Computed values

a-InGaZnO$_4$ at a low density of 4.75 g/cm³, O atom (neighbours Ga at 1.84 Å (which has 3 O), Zn at 1.84 Å (3 O), In at 2.07 Å (5 O); 2.57 Å from the defect) at an O vacancy holding one H (charge +1; as H on metal; the missing O was bonded to 1 Ga and 3 Zn; nearest metals Ga at 1.7 Å, Zn at 2.0 Å, Zn at 2.3 Å, Zn at 2.6 Å and Ga at 3.8 Å) by HSE06 ΔSCF on r²SCAN geometries (remark: not checked against measurements; a learned potential made the glass; without the cell's charged background, about 0.2 eV higher per unit of positive charge) → core-level O 1s binding-energy shift (relative to its element's mean in the defect-free film) 0.23 eV